{"compound": "BaMgTe₂", "space_group": "Pnma, no. 62", "method": "PBE", "total magnetic moment per atom [Bohr magnetons per atom]": 0.00}
{"compound": "V₇O₁₅", "space_group": "Cm, no. 8", "method": "r²SCAN+U", "total magnetic moment per atom [Bohr magnetons per atom]": 0.00}